We ran ωB97M-V/SMD//B3LYP-D4 on the first transition state in the aqueous cleavage of the P-O bond of PO(OH)2-OSi(OH)3 (a cluster model of phosphosilicate glass) by water (helped by H3PO4) (3 further explicit waters, etchant at 1 mol/L, associative path; at this point: P-O forms and 2 H transfers) and found that its P-O WBO (bond to leaving group) is 0.75, its IAO atomic charge at the P centre is 2.23 e, its IAO atomic charge on the departing O atom is -0.97 e and its forming-bond P–O Wiberg index is 0.54. When the transition state in the aqueous cleavage of the P-O bond of [P(O)(OH)2-OP(O)2(OH)]⁻ by water (3 further explicit waters, in pure water, direct path with no adduct; at this point: P-O forms and P-O breaks) is calculated with ωB97M-V/SMD//B3LYP-D4, the P-O WBO (bond to leaving group) is 0.12, the IAO atomic charge at the P centre is 2.16 e, the IAO atomic charge on the departing O atom is -1.02 e and the forming-bond P–O Wiberg index is 0.09.